## GaAlAs₂ in P3m1, tin on the arsenic site (SnAs) (site 1 of 6), site fraction 1/18
PBE results
calculated maximum gap around the Fermi energy: 0.340 eV
calculated electronic gap between occupied and empty levels: 0.000 eV

## TaAsO5 in Pnma, neutral As-on-Ta antisite, 28-atom cell
HSE06@PBE results
calculated maximum gap around the Fermi energy: 3.156 eV
calculated electronic gap between occupied and empty levels: 3.156 eV

## GeSi5N8 in I-4, neutral N vacancy (next to 1 Ge and 2 Si), 28-atom cell
LAK results
calculated maximum gap around the Fermi energy: 1.337 eV
calculated electronic gap between occupied and empty levels: 1.115 eV

## cubic perovskite BaZrO₃, neutral zirconium-site vacancy (VZr), 40-atom host supercell
PBE results
remark: doubtful: the moment doesn't fit the electron count, so bands are partly filled on this k-mesh
calculated maximum gap around the Fermi energy: 2.838 eV
calculated electronic gap between occupied and empty levels: 0.000 eV
experiment: undoped BaZrO3 (cubic perovskite, Pm-3m): band gap = 5.3 eV

## MoSTe in Cm
rVV10 results
calculated maximum gap around the Fermi energy: 0.742 eV
calculated electronic gap between occupied and empty levels: 0.742 eV

## Rh2O3(III)-type In₂O₃
PBE results
calculated maximum gap around the Fermi energy: 0.880 eV
calculated electronic gap between occupied and empty levels: 0.880 eV
experiment: In2O3 (cubic, Ia-3): band gap = 2.8 eV

## Ba₂H₃NO₆ in P6̄2m
HSE06 results
calculated maximum gap around the Fermi energy: 4.421 eV
calculated electronic gap between occupied and empty levels: 4.421 eV

## LaYHf₂O₇ in Imma
PBEsol results
calculated maximum gap around the Fermi energy: 3.707 eV
calculated electronic gap between occupied and empty levels: 3.707 eV

## Y₂TaNbO₈ in P1, nitrogen on the oxygen site (NO) (site 3 of 8), site fraction 1/16
HSE06@PBE results
calculated maximum gap around the Fermi energy: 2.368 eV
calculated electronic gap between occupied and empty levels: 1.809 eV
total spin moment per cell: 1 Bohr magnetons
largest local spin magnetic moment μ_spin: 0.218 Bohr magnetons

## Ba₂SnS₄ in P2₁/c
r2SCAN+rVV10 results
calculated maximum gap around the Fermi energy: 2.282 eV
calculated electronic gap between occupied and empty levels: 2.282 eV

## CaPbMo₂O₈ in I4̄
PBEsol results
calculated maximum gap around the Fermi energy: 2.668 eV
calculated electronic gap between occupied and empty levels: 2.668 eV

## WMo₃S₈ in Cm
PBE+D3(BJ) results
calculated maximum gap around the Fermi energy: 0.781 eV
calculated electronic gap between occupied and empty levels: 0.781 eV